Computed values

YMg3Co8 [R3m] / DFT (r2SCAN) / mean Bader charge (Y): 1.49 e / mean Bader charge (Mg): 1.56 e / mean Bader charge (Co): -0.77 e
La10Ge4N3 [I4/mmm] / DFT (r2SCAN) / mean Bader charge (La): 1.35 e / mean Bader charge (Ge): -1.99 e / mean Bader charge (N): -1.84 e
Sr2Cu3Si [Pmm2] / DFT (r2SCAN) / mean Bader charge (Sr): 1.36 e / mean Bader charge (Cu): -0.64 e / mean Bader charge (Si): -0.80 e
KNa3Cl4 [Cmmm] / r2SCAN+rVV10 / mean Bader charge (K): 0.83 e / mean Bader charge (Na): 0.88 e / mean Bader charge (Cl): -0.87 e